Compound	Space group	Case	Theory	Remark	Result
α-quartz SiO2	P3221	Ga on Si's site next to interstitial Cu, charge +1, spin 1/2, about C1 symmetry	HSE	-	sum of Cu atomic spin populations 0.77 electrons; sum of Ga atomic spin populations 0.00 electrons; sum of O atomic spin populations 0.23 electrons; sum of Si atomic spin populations 0.01 electrons
(Li, Si) co-doped layered hexagonal GaN with 2.08% Li and 4.17% Si on the cation sites, layers held flat	-	zero pressure, one Ga45Si2LiN48 SQS	DFT-LDA	not checked against measurements	lattice parameter a 3.270 Å; c lattice parameter 4.644 Å
alpha-Al2O3	R-3c	Ag on Al's site, charge -1, spin 1/2, about C1 symmetry, nucleus: O with 3 Al at 1.79 to 1.92 Å and 1 Ag at 2.31 Å, 2.31 Å from the atom with the most spin	PBEsol on HSE06 geometries	-	isotropic ¹⁷O hyperfine constant A_iso -3.79 MHz; ¹⁷O anisotropic HFCC A_aniso (A∥ = A_iso + 2A_aniso) -4.35 MHz; ¹⁷O NQCC 2.56 MHz; Voronoi atomic spin population ρ 0.023 electrons
bare WC(0001), ending in W	-	ordered monolayer of the phosphonic acid C10H6F17O3P (R-PO(OH)2 → RPO3H* + ½ H2, R = 1H,1H,2H,2H-perfluorodecyl), Γ = 2.28 molecules nm⁻², 1/cell	r2SCAN+rVV10 on rev-vdW-DF2 geometries	not checked against measurements	monolayer formation energy per molecule from the uncoated substrate and the vapor (negative values favorable) -3.33 eV; work function of the unfunctionalized surface 5.15 eV
amorphous In-Ga-Zn-O (In:Ga:Zn = 5:1:3)	-	O atom (bonded to 3 In; 3.74 Å from the defect) at interstitial H (charge -1; as a hydroxyl; nearest metals In at 2.3 Å, Zn at 2.5 Å, In at 2.5 Å, In at 2.7 Å and Zn at 3.0 Å)	r²SCAN	not checked against measurements; a learned potential made the glass; metals trap two of the electrons, and in HSE06 such forms are almost never as stable as charge +1; includes a lasting rearrangement of the glass; without the cell's charged background, about 0.2 eV higher per unit of positive charge; with the core hole its sign may differ	O 1s binding energy shift in the initial-state approximation, relative to the O mean in the pristine film -0.20 eV; O 1s binding energy shift in the initial-state approximation, relative to the same atom without the defect -0.04 eV
N2O* → N2* + O* on Rh(111) precovered with 6.0 Cl/nm²	-	periodic surface cell of 1.01 square nanometres	RPBE//rev-vdW-DF2	not checked against measurements	Δ_rE for separately adsorbed species -1.72 eV
InGaZnO4 (space group R3m) doped with 1.4×10²¹ cm⁻³ B on 11.1% of the In sites	-	crystal with separate Ga and Zn layers, neutral dopants in a periodic supercell, undoped r2SCAN lattice parameters, C_s site symmetry, without SOC	LAK on r2SCAN geometries	not checked against measurements; another form is close in energy, and other methods may prefer it	M_rms·V_cell for dopant scattering of electrons (q = 0.73 Å⁻¹, states 1.51 eV from E_c) 85 eV Å³
fluorinated monoclinic HfO2(-111), with 18.3 F per nm²	-	ligand transfer F* + AlCl(CH3)2 → Cl* + AlF(CH3)2, which hands Cl to a top Hf atom (originally bonded to 5 F and 3 O), 1.31 nm² cell	ωB97M-V//r2SCAN+rVV10	not checked against measurements; the ligand ends on another atom; the starting site has a lower form; the surface is metastable, as it has a lower form	reaction energy from the deepest bound state found to the separated products 1.87 eV
β-PbF2 (111) surface	-	reaction Pb* + TMEDA(g) → Pb(TMEDA)* (TMEDA = tetramethylethylenediamine) at a top Pb atom (originally bonded to 7 F), in-plane supercell area: 1.35 nm2	RPBE//r2SCAN+rVV10	not checked against measurements	energy change on ligand uptake 0.20 eV
NH3* on hfac-precovered Ru(0001) (1.3 hfac/nm²)	-	1.59 nm² cell, hfac: hexafluoroacetylacetonate	optB88-vdW//rev-vdW-DF2	the same calculation in rev-vdW-DF2 missed its lab check on clean surfaces; the clean surface's cell may differ in width	ΔE_ads relative to the clean surface (positive = weaker adsorption) -0.48 eV
the aqueous cleavage of the Zr-O bond of Zr(OH)3-OZr(OH)3 (a cluster model of ZrO2) by HO2⁻ (keeping its O-O bond)	-	3 further explicit waters, etchant at 1 mol/L, a path on which the metal first binds the new group	ωB97M-V/SMD//B3LYP-D4	this method missed its lab check; includes the metal's uptake of water; the metal may hold too few waters; forms with a further bridge, which can be much lower, were left out	relative Gibbs energy of TS4 (Zr-O bond breaking, 25 °C, separated reactants set to zero) -99.4 kJ/mol; ΔG_PC relative to isolated reactants (T = 25 °C) -108.8 kJ/mol
amorphous Ga-Zn oxide (Ga:Zn = 1:5)	-	O atom (bonded to 1 Ga and 3 Zn; 2.82 Å from the defect) at an O vacancy with one H 2.6 Å away (charge -1; as H on metal; the missing O was bonded to 1 Ga and 2 Zn; the metals nearest to the vacant site are Zn at 1.4 Å, Zn at 1.5 Å, Zn at 1.8 Å, Ga at 2.5 Å and Zn at 2.9 Å)	r²SCAN	such values missed their lab check; a learned potential made the glass; it may ionize in a larger cell; metals trap two of the electrons, and in HSE06 such forms are almost never as stable as charge +1	¹⁷O QCC (C_Q) -2.32 MHz; quadrupole asymmetry parameter η 0.53
Si (elemental silicon)	Fd-3m	S interstitial at the perfect screw (0°) dislocation, Burgers vector 1/2⟨110⟩, line along ⟨110⟩, core structure: glide set, reconstructed with a double period, one defect per 15.4 Å of line	dielectric-dependent r2SCAN hybrid on r2SCAN geometries	the same calculation in r2SCAN missed its lab check	defect–dislocation binding energy for q = 0, positive for attraction 3.01 eV
w-Zn0.67Mg0.33O(0001) capacitor (Pd(111) electrodes, shorted, V = 0)	-	8 cation layers thick, ordered alloy with minority cations in zigzag chains, fcc Pd strained to match the film, abrupt interfaces, single domain	r2SCAN+rVV10	not checked against measurements	zero-field out-of-plane polarisation of the structure at the film centre, referenced to the layered hexagonal structure 83.0 μC/cm2; through-thickness strain in the middle of the film relative to bulk strained to the same in-plane lattice 0.0 %; average out-of-plane polar displacement of cations relative to anions in the bulk 0.61 Å
amorphous In-Zn oxide (In:Zn = 1:3)	-	O atom (bonded to 4 Zn; 3.87 Å from the defect) at interstitial H (charge +1; as a hydroxyl; nearest metals Zn at 2.4 Å, Zn at 2.4 Å, Zn at 2.6 Å, In at 2.6 Å and In at 2.9 Å)	r²SCAN	not checked against measurements; a learned potential made the glass; without the cell's charged background, about 0.2 eV higher per unit of positive charge; with the core hole its sign may differ	O 1s binding energy shift in the initial-state approximation, relative to the O mean in the pristine film 0.13 eV; O 1s binding energy shift in the initial-state approximation, relative to the same atom without the defect 0.00 eV
amorphous In-Ga-Zn-O (In:Ga:Zn = 5:1:6)	-	Zn atom (bonded to 4 O; 2.04 Å from the defect) at an O vacancy holding two H (charge +2; as one H on metal and a hydroxyl; the missing O was bonded to 4 Zn; nearest metals Zn at 1.9 Å, Zn at 1.9 Å, Zn at 2.0 Å, Zn at 2.0 Å and Ga at 3.6 Å)	r²SCAN	not checked against measurements; a learned potential made the glass; without the cell's charged background, about 0.2 eV higher per unit of positive charge; with the core hole its sign may differ	Zn 1s binding energy shift in the initial-state approximation, relative to the Zn mean in the pristine film 0.56 eV; Zn 1s binding energy shift in the initial-state approximation, relative to the same atom without the defect 0.86 eV
near-interface V_Si at SiO2/4H-SiC(1-100)	-	in 4H-SiC, 1.9 Å from interface 1, site coordinated by 4 C	TASK	one site in one model; the defect moves or rebonds away from this site; a broken-symmetry spin state; the same calculation in HSE06 missed its lab check	effective electron correlation energy, U_eff, of the defect in charge state -1 0.49 eV
a-InZnO (In:Zn = 1:2)	-	8 non-hydroxyl O atoms (those within 4 Å of the defect) at interstitial H (charge +1; as a hydroxyl; nearest metals Zn at 2.3 Å, Zn at 2.4 Å, Zn at 2.6 Å, Zn at 2.6 Å and Zn at 2.6 Å)	r²SCAN	not checked against measurements; a learned potential made the glass; without the cell's charged background, about 0.2 eV higher per unit of positive charge	mean initial-state O 1s core-level shift (CLS) in binding energy vs. the same atoms without the defect 0.19 eV
SiBCN glass (H atomic fraction 8%, model stoichiometry Si28B24N54C8H10)	-	reaction Si-C + CH3OH → Si-OCH3 + H-C of one molecule with one Si-C bond, for one representative 1.9 Å Si–C bond, attacked Si coordinated by 2 N and 2 C, leaving C by 2 B and 2 Si, at 95°, 115° and 130° to the breaking bond	PBE0-D3(BJ) on r2SCAN+rVV10 geometries	barely checked against measurements; the glass is a bond-switching model; other bonds change too; this glass's gap and easiest reactions may be those of defects; probably about 0.2 eV too low, to judge by coupled cluster on molecules; includes the molecule's move from another atom, where it may react more easily; the attacked bond doesn't fully break	ΔE‡ relative to the molecule's lowest minimum beside the bond 2.46 eV
wz-CdS (P6_3mc) with 2.78% Ga substitution on the Cd sublattice, 5.5×10²⁰ cm⁻³	-	neutral dopants in a periodic supercell, undoped r2SCAN+rVV10 lattice parameters	r²SCAN	not checked against measurements	direction-averaged linear strain of the lattice at zero stress -0.046 %; lattice strain parallel to c on releasing the cell constraint 0.066 %; relative linear expansion perpendicular to c expected on cell optimization -0.102 %; lattice strain Δa/a_0 normalised by the number of dopant atoms per unit volume -0.83 Å^3; calculated lattice-strain component of ΔE_g upon doping 0.000 eV
Au_Ti substitutional defect in amorphous TiB2	-	sample mean, one value per site	r²SCAN	not checked against measurements; a learned potential made the glass; other atoms move most in some hops; some hops don't start from their lowest state; some hops differ from the host atom's; some hops end in hardly any well; sites were chosen for an easy hop of the host's atom	Q − Q_self for the vacancy hop, with Ti as the self-diffusing atom (barrier difference less binding) -1.07 eV
interstitial H near the interface of Al2O3 on cation-terminated In0.5Ga0.5As(001)	-	4.3 Å into the In0.5Ga0.5As from interface 1, the upper cation-terminated (001) face of In0.5Ga0.5As against Al2O3, bonded to 1 As at charge +1, bonded to 1 Ga at charge -1	HSE	one site in one model; this method missed its lab check	Fermi contact coupling of 75As at the atom carrying the most spin, charge state 0 407.0 MHz
3C-carborundum	-	Si-site Pt, 3C polytype, charge 0, spin 1, about Cs symmetry, nucleus: Si with 4 C at 1.84 to 1.88 Å, 3.13 Å from the atom with the most spin	r2SCAN on HSE06 geometries	the ground state is unsure	Voronoi atomic spin population ρ 0.023 electrons
B1-phase GaN with Ca occupying 4.17% and Sn occupying 4.17% of cation sites	-	zero pressure, one Ga44Ca2Sn2N48 SQS	HSE06 on r2SCAN+rVV10 geometries	not checked against measurements	valence-band-edge shift from the wurtzite phase, referenced to the anions 0.14 eV; lowest unoccupied level relative to that of the wurtzite phase, aligned at the anions -1.11 eV